Calculated properties

crystal & space group & system & functional & mean atomic volume [Å³/atom] \\
\hline
Ag2SnSeSTe & #9 & - & HSE06 hybrid DFT & 28.8 \\
orthorhombic LaCo$_3$Pd$_2$ & No. 65 & - & MACE-MPA-0 (machine-learned potential) & 16.7 \\
tetragonal InSn & No. 141 & - & DFT (PBEsol) & 26.1 \\
ZnGa2S4 & P-42m & - & r2SCAN meta-GGA & 20.7 \\
rhombohedral Bi$_3$SbSe$_2$Te$_4$ & No. 160 & uniaxial strain ∥ [1$\bar{1}$00]: -1.5% & HSE06+D3(BJ) & 29.9 \\
orthorhombic ScNi$_4$Al & No. 65 & - & BEEF-vdW & 13.5 \\
tetragonal VMnAl & No. 107 & - & DFT (PBEsol) & 12.5 \\
hexagonal CaZn$_2$Ga$_3$ & No. 191 & - & DFT (PBEsol) & 18.4 \\